Compound; System; Method; Remark; Lower limit of log10 of the uptake rate on hydroxylated Si over that on SiO2 (150 °C); Lower limit of log10 of the uptake rate on hydroxylated Si over that on SiO2 (250 °C); Lower limit of log10 of the uptake rate on hydroxylated Si over that on SiO2 (350 °C); Upper limit of log10 of the uptake rate on hydroxylated Si over that on SiO2 (150 °C); Upper limit of log10 of the uptake rate on hydroxylated Si over that on SiO2 (250 °C); Upper limit of log10 of the uptake rate on hydroxylated Si over that on SiO2 (350 °C)
Si(100) (2×1) whose dimers each hold one OH and one H, with every OH on the same side of the row, paired against amorphous SiO2 with 4.1 OH per nm²; initial uptake of tricarbonyl(trimethylenemethane)ruthenium with no inhibitor, precursor pressure of 10 Pa; transition-state theory on optB88-vdW//r²SCAN+rVV10 (no better than guessing on published processes); "r2SCAN+rVV10 missed its lab check on sticking probabilities; first steps on ideal surfaces, not a film's selectivity; one patch of a glass that a learned potential made; the limits are for a further step that takes 1 s or no time; the reference surface relaxed to a lower form; the slab has a lower form; this approach missed its lab check on selectivity"; -6.0; -7.4; -7.8; -4.4; -1.4; 1.0